Computed values

crystal & space group & system & functional & result \\
\hline
SiSeS & Cmmm & - & r²SCAN+rVV10 & average on-site IFC (Si) 283 N/m; average on-site IFC (Se) 144 N/m; average on-site IFC (S) 186 N/m \\
Ge$_{3}$As$_{4}$ & P-43m & - & DFT-r2SCAN & highest longitudinal piezoelectric constant e 0.42 C/m2; longitudinal d$_{max}$ 4.9 pC/N; largest shear piezoelectric modulus d 8.5 pC/N; magnitude of the hydrostatic piezoelectric strain constant 0.0 pC/N; largest longitudinal piezoelectric voltage constant 30.5 mV m/N; maximum thickness-mode electromechanical coupling coefficient k_t² 1.0 % \\
Y$_{2}$ZrO$_{5}$ & Pnma & mobile electrons & r²SCAN + SOC & highest power factor normalised by the relaxation time at 300 K 3.7 ×10¹⁰ W/(m K² s); highest power factor normalised by the relaxation time at 600 K 11 ×10¹⁰ W/(m K² s); highest power factor normalised by the relaxation time at 900 K 19 ×10¹⁰ W/(m K² s) \\
CrSnSe$_{3}$ & P2$_{1}$/m & at T = 600 K & r²SCAN+rVV10 & median mean free path of heat carriers 29 nm; median group velocity v$_{g}$ of the heat carriers 2.1 km/s; median lifetime of the phonons responsible for heat conduction 11 ps \\
LiMnFeO$_{4}$ & Imma & at T = 600 K & r²SCAN+U & wavenumber below which vibrational modes carry 50% of the heat current 77 cm⁻¹; wavenumber below which vibrational modes carry 90% of the heat current 189 cm⁻¹ \\
MgCdTe$_{2}$ & P3m1 & mobile electrons & HSE06 + SOC & Seebeck coefficient α for a doping density of 1e+18/cm³ at 900 K -639 uV/K; Seebeck coefficient α for a doping density of 1e+19/cm³ at 900 K -441 uV/K; Seebeck coefficient α for a doping density of 1e+20/cm³ at 900 K -247 uV/K; Seebeck coefficient α for a doping density of 1e+21/cm³ at 900 K -83 uV/K \\
Tl2CrO4 & C2/m & - & DFT-r2SCAN & strongest IR peak position 857 cm⁻¹; infrared intensity I$_{IR}$ of the strongest IR-active phonon 763 km/mol; ΣI_IR 3489 km/mol; frequency of the highest polar LO mode 942 cm⁻¹ \\
Mg$_{3}$NiO$_{4}$ & Cmmm & - & r²SCAN+U & mean phonon frequency ⟨ω⟩ for Mg atoms 351 cm⁻¹; mean phonon frequency ⟨ω⟩ for Ni atoms 230 cm⁻¹; mean phonon frequency ⟨ω⟩ for O atoms 446 cm⁻¹ \\
CoNi$_{7}$ & P-6m2 & - & DFT-r2SCAN & root-mean-square displacement of Co along one axis at 0 K 0.040 angstrom; root-mean-square displacement of Ni along one axis at 0 K 0.041 angstrom \\
Al2SbAs & I-42d & electrons & r²SCAN + SOC & Seebeck coefficient α for a doping density of 1e+18/cm³ at 300 K -477 uV/K; Seebeck coefficient α for a doping density of 1e+19/cm³ at 300 K -281 uV/K; Seebeck coefficient α for a doping density of 1e+20/cm³ at 300 K -112 uV/K; Seebeck coefficient α for a doping density of 1e+21/cm³ at 300 K -31 uV/K \\
Ba$_{3}$Ti$_{2}$MoO$_{9}$ & C2/m & - & r²SCAN+U & average on-site IFC (Ba) 131 N/m; average on-site IFC (Ti) 272 N/m; average on-site IFC (Mo) 396 N/m; average on-site IFC (O) 159 N/m \\
Ag$_{2}$SiSe$_{3}$ & Cmc2$_{1}$ & - & r²SCAN and r²SCAN+rVV10 & high-frequency dielectric constant 7.59; ε$_{0}$ − ε$_{∞}$ 2.91; refractive index 2.76; Δn 0.165; reflectivity below the band gap 0.219; electronic dipole polarizability 23.8 Å³ per formula unit \\
DyCo3B2 & P6/mmm & - & DFT-r2SCAN & root-mean-square displacement of Dy along one axis at 298 K 0.065 angstrom; root-mean-square displacement of Co along one axis at 298 K 0.058 angstrom; root-mean-square displacement of B along one axis at 298 K 0.070 angstrom \\
LiSr$_{3}$OsO$_{6}$ & R-3c & - & DFT-r2SCAN & average on-site IFC (Li) 32 N/m; average on-site IFC (Sr) 129 N/m; average on-site IFC (Os) 648 N/m; average on-site IFC (O) 169 N/m \\
anti-Ruddlesden–Popper Ca$_{4}$As$_{2}$O & - & mobile electrons & HSE06 + SOC & Seebeck coefficient α for a doping density of 1e+18/cm³ at 900 K -510 uV/K; Seebeck coefficient α for a doping density of 1e+19/cm³ at 900 K -315 uV/K; Seebeck coefficient α for a doping density of 1e+20/cm³ at 900 K -142 uV/K \\
Nb$_{2}$Co$_{2}$AlSb & I-42d & - & DFT-r2SCAN & ε(0) 34.4 \\